* Ca2Pd4As3 in I-4m2: r2SCAN shear elastic modulus 25 GPa, Young's modulus of elasticity 69 GPa
* Cu2WSe4 in I-42m, No. 121: r2SCAN+rVV10 shear elastic modulus 19 GPa, Young's modulus of elasticity 48 GPa
* Pr2AgSi3 in P6/mmm, No. 191: r2SCAN shear elastic modulus 63 GPa, Young's modulus of elasticity 155 GPa
* Ca2Nb2O7 in P-1: r2SCAN shear elastic modulus 34 GPa, Young's modulus of elasticity 90 GPa
* Cu3TaTeS3 in R3m, No. 160: r2SCAN+rVV10 shear elastic modulus 29 GPa, Young's modulus of elasticity 71 GPa
* BaCdF4 in Cmc21: r2SCAN+rVV10 shear elastic modulus 22 GPa, Young's modulus of elasticity 56 GPa
* Al2IrO6 in P42/mnm, No. 136: r2SCAN shear elastic modulus 129 GPa, Young's modulus of elasticity 329 GPa
* ZrCoBi in F-43m: r2SCAN shear elastic modulus 70 GPa, Young's modulus of elasticity 178 GPa
* Ca2LaTaO6 in Pc, No. 7: r2SCAN shear elastic modulus 67 GPa, Young's modulus of elasticity 174 GPa
* AlSiSe3 in P-31m, No. 162: r2SCAN+D4 shear elastic modulus 20 GPa, Young's modulus of elasticity 51 GPa
* Mg2Cd3Se5 in I-4m2, No. 119: r2SCAN shear elastic modulus 16 GPa, Young's modulus of elasticity 44 GPa
* Y4Zr3O12 in P-1, No. 2: r2SCAN+rVV10 shear elastic modulus 81 GPa, Young's modulus of elasticity 211 GPa
* DyTiO3Cl in C2/m, No. 12: r2SCAN+rVV10 shear elastic modulus 46 GPa, Young's modulus of elasticity 120 GPa
* CaFe2O4 in Cmcm, No. 63: r2SCAN shear elastic modulus 85 GPa, Young's modulus of elasticity 220 GPa
* K2Pd3Se4 in Fddd, No. 70: r2SCAN+rVV10 shear elastic modulus 10 GPa, Young's modulus of elasticity 28 GPa
* TaNb2Au in Cmmm: LDA shear elastic modulus 64 GPa, Young's modulus of elasticity 175 GPa
* Y5Sc4GaGe3 in Cm, No. 8: r2SCAN shear elastic modulus 39 GPa, Young's modulus of elasticity 99 GPa
* Li2Co3O6 in Cc, No. 9: r2SCAN+U+rVV10 shear elastic modulus 63 GPa, Young's modulus of elasticity 163 GPa
* BaSi7P10 in P1, No. 1: r2SCAN+rVV10 shear elastic modulus 43 GPa, Young's modulus of elasticity 104 GPa
* CsCa(CO3)F in P-62m, No. 189: r2SCAN shear elastic modulus 28 GPa, Young's modulus of elasticity 72 GPa
* Ti5GeSb2 in I4/mcm: r2SCAN shear elastic modulus 71 GPa, Young's modulus of elasticity 180 GPa
* Ga5Sb3S3 in Pmm2, No. 25: r2SCAN+rVV10 shear elastic modulus 22 GPa, Young's modulus of elasticity 56 GPa
* Ag3FeV2O8 in C2/c: r2SCAN+U shear elastic modulus 22 GPa, Young's modulus of elasticity 61 GPa
* Cd3TeSe2 in Fdd2: r2SCAN+rVV10 shear elastic modulus 14 GPa, Young's modulus of elasticity 39 GPa
* YPt2Sn in P63/mmc: r2SCAN shear elastic modulus 55 GPa, Young's modulus of elasticity 145 GPa
* NaSrCu in Cmcm: r2SCAN shear elastic modulus 9 GPa, Young's modulus of elasticity 22 GPa
* NiVO4 in C2/c, No. 15: r2SCAN+U shear elastic modulus 54 GPa, Young's modulus of elasticity 136 GPa
* MgMn5O8 in I-4m2, No. 119: r2SCAN+U shear elastic modulus 55 GPa, Young's modulus of elasticity 146 GPa
* Ca4Nb2O9 in P-3c1, No. 165: r2SCAN shear elastic modulus 53 GPa, Young's modulus of elasticity 141 GPa
* Ga4SnSb2Te in I-42m, No. 121: r2SCAN shear elastic modulus 30 GPa, Young's modulus of elasticity 75 GPa
* Bi4Sb3Te in P-3m1, No. 164: r2SCAN+rVV10 shear elastic modulus 19 GPa, Young's modulus of elasticity 48 GPa
* Hf2MoO6 in P-1, No. 2: r2SCAN+U shear elastic modulus 115 GPa, Young's modulus of elasticity 297 GPa